DFT results

WC gives Ga3Te2S in P-3m1 (P3m1 order with 17% unlike pairs) (remark: doubtful: it includes the strain energy of another functional's geometry) a total energy minus that of the P-3m1 configuration in which 33% of pairs are unlike of -7.141 meV/atom.